First-principles data

CaLa2NSb (P4/mmm), neutral calcium monovacancy, 30-atom supercell by PBEsol => density of states within about 0.4 eV of the Fermi level 0.605 states/eV per atom